Calculated properties

XeF2 adsorbed on bare monoclinic HfO2(001) (coverage 0.95 per nm², intact) was studied in RPBE-D3//r²SCAN+rVV10 (remark: not checked against measurements; the surface is metastable, as it has a lower form; at best metastable, as a reacted form is lower in r2SCAN+rVV10), where its E_slab+ads − E_slab − E_ads,free equals -0.60 eV.
NiCp(NO) adsorbed on Al/Ni-terminated NiAl(110) precovered with 2.1 CH3CH(CH2)CH3 per nm² (0.94 nm² cell) was studied in r²SCAN+rVV10//rev-vdW-DF2 (remark: the same calculation in rev-vdW-DF2 missed its lab check on clean surfaces), where its chemisorption or physisorption energy (negative if bound) equals -2.82 eV and its coverage-induced change in adsorption energy from the clean surface (positive if weaker) equals -0.32 eV.
MoO2(acac)2 on H-precovered Mo(321) (7.8 H per nm²) (1.67 nm² cell, acac: acetylacetonate) was studied in optB88-vdW//rev-vdW-DF2 (remark: the same calculation in rev-vdW-DF2 missed its lab check on clean surfaces), where its chemisorption or physisorption energy (negative if bound) equals -6.07 eV.
CO2 adsorbed on Al/Cu-terminated η2-CuAl (001) (b < c < a axis convention) was studied in RPBE//rev-vdW-DF2 (remark: the same calculation in rev-vdW-DF2 missed its lab check), where its chemisorption or physisorption energy (negative if bound) equals -0.77 eV and its formation energy w.r.t. H2O(g) + CH4(g) + H2(g) equals 1.25 eV.